First-principles data

Within optB86b-vdW, MgCdNb2S7 (C2) (remark: doubtful: it includes the strain energy of another functional's geometry) is found to have an alloy formation enthalpy from the C2/m parent compounds Mg2Nb2S7 and Cd2Nb2S7 of 2.100 meV atom⁻¹.